## RuZrVN2 (space group R3m)
DFT-PBEsol results
net moment: 0.03 μB/atom

## Cu₂B₂SSe₃ (space group P1)
DFT-r2SCAN results
volume: 16.2 Å³/atom

## Sc₅AgS₈ (space group F4̄3m)
DFT-r2SCAN results
energy of formation: -1.96 eV/atom

## PbGeSeO₆ (space group P312)
DFT-r2SCAN results
volume: 12.9 Å³/atom